Calculated properties

Crystal & Symmetry & Case & Theory & Optical constant n of the film at a wavelength of 365 nm & Optical constant k of the film at 365 nm \\
\hline
BRe$_2$Ta & #63 & gap: HSE06, wavelength: 365, period: 100, width: 30, height: 150 & PBEsol, with independent particles & 3.82 & 3.48 \\